Calculations on Ga2 Hf1 Nb2(1 0 0) surface (P4/mbm, No. 127) (10.5 Å slab) with PBEsol yield a work function of 4.02 eV.
Calculations on an ultrathin sheet of Mo1 Pt2 Se8 V1 (P2, No. 3) (layer number N = 1) with rVV10 yield a conduction band minimum below the vacuum level of 5.01 eV.
Calculations on Au2 Ba1 Se4 Si1(0 0 1) surface (I222, No. 23) (4.1 Å slab) with HSE06 yield a conduction band minimum below the vacuum level of 3.16 eV.
With TASK, we obtain for the (100) surface of YBO2Se (Cmc21) (5.6 Å film) an ionization potential of 5.29 eV.